Calculated properties

crystal & symmetry & system & theory & remark & result \\
\hline
ordered Si0.25Ge0.75 & P-6m2, no. 187 & V_Ge⁰ center (site 2 of 3), Si-rich case, periodic cell with 32 atoms & SevenNet-l3i5 (machine-learned potential) & - & defect formation enthalpy ΔHf 1.48 eV \\
InBP2 & P3m1, no. 156 & - & MS2 & doubtful: the average over energy may be far from the value at the Fermi level itself, and can even change the other way & density of states within about 0.4 eV of the Fermi energy 0.064 states/eV per atom \\